DFT results

Ge2Sb4STe7 (Pm), 2D form, layer count 1 | HSE12s+SOC (remark: doubtful) | E_vac − E_CBM 5.3 eV
scandium thiophosphate (P-1), 2D form, 2 ML | HSE06+D3 | E_vac − E_CBM 4.2 eV
B2PSb (11-20) (R3m), film 6.9 angstroms in thickness | DFT (r2SCAN) | E_vac − E_CBM 4.7 eV
ordered PbS0.75Se0.25 (1 0 0) (Pmmn), film 4.2 angstroms in thickness | DFT-PBEsol | E_vac − E_CBM 3.2 eV
perovskite YGaO3 (1 0 0) (Pnma), film 11.1 angstroms in thickness | DFT (r2SCAN) | E_vac − E_CBM 3.1 eV
Hf3TiSe8 (P2/m), sheet, 2 layers | rVV10 | E_vac − E_CBM 5.4 eV
Na2Fe2OSe2 (1 0 0) (I4/mmm), film 4.0 angstroms in thickness | HSE12s (remark: doubtful) | E_vac − E_CBM 2.5 eV
BaFeO6I (P312), (11-20) surface, 5.2 Å film | DFT (r2SCAN) (remark: not the ground state) | E_vac − E_CBM 5.3 eV
orthorhombic calcium zirconate (0 0 1), film 8.3 angstroms in thickness | HSE03 | E_vac − E_CBM 1.7 eV
Cd3Hg2S4Se (I-4m2), (100) surface, 4.2 Å film | DFT-PBEsol | E_vac − E_CBM 4.1 eV
BaZn2Bi2 (P-3m1), (10-11) surface, 3.6 Å film | DFT-PBEsol | E_vac − E_CBM 3.8 eV
Cu2SiTe3 (1 0 0) (Imm2), film 4.2 angstroms in thickness | vdW-DF3-opt1 | E_vac − E_CBM 4.0 eV
Sb6S4Te5 (C2/m), 2D form, 2 ML | DFT (r2SCAN) | E_vac − E_CBM 4.6 eV
antimony selenide, 2D form | HLE17 | E_vac − E_CBM 4.8 eV
CdZn2S2Te (P3m1), (11-20) surface, 8.1 Å film | SG4 | E_vac − E_CBM 3.8 eV
V2Sn3S10 (C2/m), 2D form, 2 ML | HSE06+D3(BJ) (remark: doubtful: the cells may be in different spin or electronic states, so their differences needn't come from the stated change) | E_vac − E_CBM 6.2 eV
RbLiBr2 (Immm), (100) surface, 8.5 Å film | DFT-PBEsol | E_vac − E_CBM 2.0 eV
Mg2HfO4 (C2/m), (100) surface, 5.3 Å film | DFT-PBEsol | E_vac − E_CBM 2.1 eV
BaMgBiH (P4/nmm), (100) surface, 7.1 Å film | r2SCAN+D3(BJ) | E_vac − E_CBM 2.6 eV
magnesium indium selenide (1 0 1) (I-42m), film 10.3 angstroms in thickness | DFT (r2SCAN) | E_vac − E_CBM 4.6 eV
In3GaSe3S, Zn substituting for Ga in a sheet, 1 in 4 | HISS (remark: doubtful) | E_vac − E_CBM 5.5 eV
B4P2AsSb (11-20) (R3m), film 8.4 angstroms in thickness | DFT (r2SCAN) | E_vac − E_CBM 4.8 eV
ordered ScAs0.5Sb0.5 (1 1 0) (P4/mmm), film 8.4 angstroms in thickness | HISS+SOC (remark: doubtful) | E_vac − E_CBM 4.1 eV
SrAu2SnS4 (1 0 0) (I222), film 12.9 angstroms in thickness | PBEsol+D3(BJ) | E_vac − E_CBM 3.9 eV